WMoCr intermetallic (P3m1, No. 156), (11-20)-oriented surface, 4.3 Å thin film | DFT (r2SCAN) | E_surf: 3.16 J/m^2
BaIr2As2 (I4/mmm), (100) surface, 6.1 Å film | DFT (r2SCAN) | E_surf: 1.05 J/m^2
lithium gallium oxide LiGaO2 (I-42d, No. 122), (110)-oriented surface, 4.7 Å thin film | DFT (r2SCAN) | E_surf: 1.43 J/m^2
Ti3MoAl2 intermetallic (P-3m1, No. 164), (10-10)-oriented surface, 11.6 Å thin film | hybrid DFT (HSE06) (remark: doubtful: it includes the strain energy of another functional's geometry) | E_surf: 2.52 J/m^2
CrRh2 intermetallic (Cmcm, No. 63), (010)-oriented surface, 13.7 Å thin film | DFT (r2SCAN) | E_surf: 3.02 J/m^2
magnesium cadmium oxide MgCdO2 (Pmmn, No. 59), (010)-oriented surface, 6.7 Å thin film | hybrid DFT (HSE06) | E_surf: 0.67 J/m^2
Hf2Co2Au intermetallic (P4/mbm, No. 127), (100)-oriented surface, 3.5 Å thin film | DFT (LDA) (remark: doubtful: it includes the strain energy of another functional's geometry) | E_surf: 2.60 J/m^2
Mg2Pt3Al (Cmmm), (010) surface, 12.3 Å film | SevenNet-0 (machine-learned potential) | E_surf: 1.33 J/m^2
lead cadmium sulfide Pb4CdS5 (Immm, No. 71), (100)-oriented surface, 6.1 Å thin film | HISS (remark: doubtful: it includes the strain energy of another functional's geometry) | E_surf: 0.74 J/m^2
V5RuFe4 intermetallic (P4/mmm, No. 123), (110)-oriented surface, 8.1 Å thin film | DFT (r2SCAN) (remark: doubtful) | E_surf: 2.48 J/m^2
ThPtIn intermetallic (P-62m, No. 189), (10-10)-oriented surface, 13.0 Å thin film | N12 (remark: doubtful: it includes the strain energy of another functional's geometry) | E_surf: 1.58 J/m^2
LaTeO4F (110) (C2/m, No. 12), 11.8 Å thin film | SG4 (remark: doubtful: it includes the strain energy of another functional's geometry) | E_surf: 0.39 J/m^2
IrAsTe (100) (Pmn21, No. 31), 17.7 Å thin film | DFT (PBEsol) | E_surf: 1.49 J/m^2
ZrPtPdIn intermetallic (F-43m, No. 216), (110)-oriented surface, 6.9 Å thin film | r2SCAN+SOC (remark: doubtful: it includes the strain energy of another functional's geometry) | E_surf: 1.39 J/m^2
Pb4CdTe5 (C2/m), (100) surface, 11.6 Å film | MACE-MPA-0 (machine-learned potential) | E_surf: 0.27 J/m^2
cobalt chromium oxide CoCrO4 (Cmcm, No. 63), (110)-oriented surface, 13.4 Å thin film | hybrid DFT (HSE06) | E_surf: 1.54 J/m^2